{"compound": "InCuPd4", "space_group": "C2/m", "system": "(1 1 0) surface plane, slab thickness = 10.4 Å", "method": "r2SCAN+rVV10", "specific surface energy [J m⁻²]": 1.97}
{"compound": "Hf4SbAs2P", "space_group": "P-6m2", "system": "(11-20) surface plane, slab thickness = 7.5 Å", "method": "r2SCAN+rVV10", "remark": "doubtful: it includes the strain energy of another functional's geometry", "specific surface energy [J m⁻²]": 1.68}
{"compound": "Zr2Pd2AlSb", "space_group": "I-42d", "system": "(110) surface, 6.6 Å film", "method": "SevenNet-l3i5 (machine-learned potential)", "specific surface energy [J m⁻²]": 1.29}
{"compound": "Pt2Te", "space_group": "P6_3/mmc", "system": "(0001) surface plane, slab thickness = 8.7 Å", "method": "mBEEF", "remark": "doubtful: it includes the strain energy of another functional's geometry", "specific surface energy [J m⁻²]": 1.93}
{"compound": "Ti2HfSb", "space_group": "Cmcm", "system": "(0 0 1) surface plane, slab thickness = 3.9 Å", "method": "MS-PBEl", "remark": "doubtful: it includes the strain energy of another functional's geometry", "specific surface energy [J m⁻²]": 1.78}
{"compound": "Li2CsSb", "space_group": "Pmmn", "system": "(1 0 0) surface plane, slab thickness = 9.5 Å", "method": "PET-MAD-S 1.6 (machine-learned potential)", "specific surface energy [J m⁻²]": 0.50}
{"compound": "Ni2Fe2Mn", "space_group": "R-3m", "system": "(0001) surface plane, slab thickness = 12.0 Å", "method": "r²SCAN", "specific surface energy [J m⁻²]": 2.35}
{"compound": "Nb2LaO6", "space_group": "C2/m", "system": "(0 1 0) surface plane, slab thickness = 8.1 Å", "method": "GGA-PBEsol", "specific surface energy [J m⁻²]": 0.82}
{"compound": "Cd2ZnS2Te", "space_group": "P3m1", "system": "(11-20) surface, 10.4 Å film", "method": "PBEsol+D3(BJ)", "remark": "doubtful: it includes the strain energy of another functional's geometry", "specific surface energy [J m⁻²]": 0.42}
{"compound": "ScHf2N3", "space_group": "P-3m1", "system": "(11-20) surface, 9.5 Å film", "method": "HSE", "remark": "doubtful: it includes the strain energy of another functional's geometry", "specific surface energy [J m⁻²]": 3.00}
{"compound": "Mo3Tb2Si4", "space_group": "P2_1/c", "system": "(0 1 0) surface plane, slab thickness = 13.7 Å", "method": "PET-OMat-S (machine-learned potential)", "specific surface energy [J m⁻²]": 1.94}
{"compound": "Pt3Te2", "space_group": "R32", "system": "(10-11) surface, 14.1 Å film", "method": "LDA", "remark": "doubtful: it includes the strain energy of another functional's geometry", "specific surface energy [J m⁻²]": 0.83}